With r2SCAN+rVV10 with HSE06 band edges, we obtain for Rh(110)/SnO monolayer (remark: this method failed a lab check: a barrier's change between two contacts, against spectra) an electron barrier of 2.327 eV and a hole barrier of 1.662 eV. Calculations on Pt2Si deposited on Si(110), with segregated W with r2SCAN with HSE06 band edges (remark: this method failed its lab check) yield an electron barrier of 0.70 eV and a hole barrier of 0.42 eV. With r2SCAN with HSE06 band edges, we obtain for FeCo2Ga deposited on Si(001) (remark: this method failed its lab check) an electron barrier of 0.53 eV and a hole barrier of 0.59 eV. With r2SCAN+rVV10 with HSE06 band edges, we obtain for the rhombohedral MgCN2(01-12)/trigonal CaCd2P2(10-11) heterointerface a valence offset (film less substrate) of -2.25 eV and a conduction offset (film less substrate) of 1.16 eV.